Computed values

amorphous In-Ga-Zn oxide (In:Ga:Zn = 1:3:6), O atom (bonded to 2 In and 2 Zn; 2.77 Å from the defect) at an O vacancy holding one H (charge -1; as H on metal; the missing O was bonded to 3 In and 1 Zn; nearest metals In at 2.1 Å, Zn at 2.3 Å, In at 2.4 Å, In at 2.4 Å and In at 3.1 Å) / r²SCAN (remark: not checked against measurements; a learned potential made the glass; it may ionize in a larger cell; metals trap two of the electrons, and in HSE06 such forms are almost never as stable as charge +1; without the cell's charged background, about 0.2 eV higher per unit of positive charge; with the core hole its sign may differ) / initial-state O 1s core-level binding energy shift relative to the O average in the defect-free film -0.37 eV / ΔE<sub>B</sub>(O 1s, initial state) with respect to the same site in the defect-free cell -0.10 eV
second transition state in the aqueous oxidation of the Si-H bond of Si(SiH3)F2-H (a cluster model of silicon) by peracetic acid with HF, 3 further explicit waters, etchant at 1 mol/L, its parts already together, multistep oxidation; at this point: H-O forms, Si-H breaks, O-O breaks and H transfer / B3LYP-D4/C-PCM / silicon–hydrogen separation along the bond to the leaving group 1.570 Å / magnitude of the imaginary frequency ν‡ 533 cm⁻¹
wurtzite GaN [P63mc], Li on Ga's site next to interstitial Be, charge +1, spin 1/2, about Cs symmetry, nucleus: Ga with 4 N at 1.94 to 1.95 Å, 4.73 Å from the atom with the most spin, mean of 2 alike / DD-PBE0 on HSE06 geometries (remark: the isotropic part lacks core polarization) / Fermi contact term for ⁶⁹Ga -7.54 MHz / dipolar hyperfine coupling T(⁶⁹Ga) (A∥ = A<sub>iso</sub> + 2T) 2.32 MHz
BaTiO<sub>3</sub>-based perovskite alloy with 4 Na on the Ba sublattice and 4 Nb on the Ti sublattice per 8 formula units, one quasi-random cell, stress-free, space group Cc, pseudocubic axes a ≤ b ≤ c, single domain at 0 K and fixed strain / r²SCAN+rVV10 with PBEsol's Born charges and ε∞ (remark: this method missed its lab check; a very soft mode makes the permittivity uncertain along one axis; the cell is polar, so this may be a frozen ferroelectric's response; its force constants are noisier than usual) / static relative permittivity ε<sub>r</sub> (lowest principal value) 49.1 / intermediate principal value of the static permittivity tensor 71.0 / max. principal static k-value 137
hydroxylated α-Al2O3(0001), with 15.3 bridging OH per nm², band of the umbrella of CH3 bonded to Si (3 modes per cell) at the reacting site before the step O-SiMe3* + Al2Me6 → O-Al2Me5* + SiMe4 (earlier: SiMe3(NMe2) binds at O-H and loses NMe2 as HNMe2), 1.4 nm² cell / rev-vdW-DF2 (remark: not checked against measurements) / absolute IR intensity A per cell (E-field perpendicular to the surface) 28 km/mol
surface reaction Ru(dmpd)2* -> Ru(CH<sub>3</sub>C(CH)CHC(CH<sub>2</sub>)CH<sub>3</sub>)(dmpd)* + H* over the (0001) facet of Ru precovered with 3.8 NH per nm², 1.59 nm² cell, dmpd: 2,4-dimethylpentadienyl / rev-vdW-DF2 (remark: this method missed its lab check on clean surfaces' barriers; any barrier to entering the layer is left out) / E<sub>a</sub>,app (from the gas-phase reactant) -0.56 eV
Cl diffusion along the Σ11 (332)[1-10] symmetric tilt grain boundary in fcc Cu / r²SCAN (remark: this method missed its lab check) / activation energy for diffusion along [1-10] (including any defect formation energy) 0.87 eV / activation energy for diffusion along [11-3] (including any defect formation energy) 1.50 eV / activation energy in the easiest direction minus the bulk value -0.57 eV / activation energy in the easiest direction minus the bulk value, plus the segregation energy -1.53 eV
adsorbate-free Pd(111) surface, ordered monolayer of the carboxylic acid C7H6O2 (R-COOH → RCOO* + ½ H2, R = phenyl) / rev-vdW-DF2 (remark: this kind of calculation missed its lab check; r2SCAN+rVV10's magnetism here may be an artefact; at one density or more, without spin, though the layer may be magnetic) / most favourable monolayer density in terms of energy per molecule (of 3.81, 4.36 and 5.09) 5.09 molecules/nm²